Calculated properties

We ran r2SCAN on L12 Mn₃Ir and found that its nearest neighbours (Mn–Ir) is 2.70 Å and its nearest neighbours (Mn–Mn) is 2.70 Å.
When Sr₂ScSnO₆ in Fm3̄m, cubic is calculated with r2SCAN, the mean Bader basin volume (Sr) is 17.1 Å³, the mean Bader basin volume (Sc) is 7.8 Å³, the mean Bader basin volume (Sn) is 9.2 Å³ and the mean Bader basin volume (O) is 14.2 Å³.
We ran r2SCAN on La₃Ir₂Cu₃ in Cmcm, orthorhombic and found that its states at the Fermi level is 0.57 per eV per atom.
We ran r2SCAN on BaAuGa in P213 and found that its states at the Fermi level is 0.23 per eV per atom.
When La₂B₅ in C2/c, monoclinic is calculated with r2SCAN, the magnetic moment is 0.06 μB/atom.
We ran r2SCAN+rVV10 on La12Co5Ni in C2/m and found that its states at the Fermi level is 0.96 per eV per atom.
We ran r2SCAN on NbSb in P2₁3, cubic and found that its wavelength (dip in reflectance) is 420 nm and its reflectance (dip in reflectance) is 43 %.
When Na₄ScSbO₆ in C2, monoclinic is calculated with r2SCAN, the quadrupole coupling size (Sb) is 19.6 MHz and the highest NQR line (Sb) is 5.61 MHz.
When Rb3Er3PuS8 in R-3m is calculated with r2SCAN+rVV10, the net moment without 4f moments is 4 μB per formula unit and the magnetisation without 4f moments is 0.11 T.
When Cu₂Sn₃ in P6₃/mmc, hexagonal is calculated with r2SCAN, the states at the Fermi level is 0.39 per eV per atom.
When Pt5Ge in C2/m is calculated with r2SCAN, the elastic constant (C11) is 299 GPa, the elastic constant (C12) is 238 GPa, the elastic constant (C13) is 167 GPa, the elastic constant (C22) is 294 GPa, the elastic constant (C23) is 207 GPa and the elastic constant (C33) is 290 GPa.
We ran r2SCAN on MgZr₂Ga₂ in P4/mbm, tetragonal and found that its shear modulus is 69.5 GPa, its Young's modulus is 171 GPa, its Poisson ratio is 0.23, its density is 5.96 g/cm³, its hydrostatic bulk modulus is 105 GPa and its universal anisotropy index is 1.7.
When ZrNbC₂ in P4/mmm, tetragonal is calculated with r2SCAN, the resistivity times mean free path along worst axis is 11.2 ×10⁻¹⁶ Ω m².
When CsAg2Ca2F7 in I4/mmm is calculated with r2SCAN, the mean Bader charge (Cs) is 0.91 e, the mean Bader charge (Ag) is 0.75 e, the mean Bader charge (Ca) is 1.68 e and the mean Bader charge (F) is -0.82 e.
When Ti₄CuSnC₂ in P6̄m2, hexagonal is calculated with r2SCAN, the reflectance (450 nm) is 47 %, the reflectance (550 nm) is 46 %, the reflectance (633 nm) is 49 % and the reflectance (650 nm) is 48 %.
We ran r2SCAN on Ba₂Pt₆GaGe in R3̄m, rhombohedral and found that its states at Fermi level with spin-orbit coupling is 0.47 per eV per atom.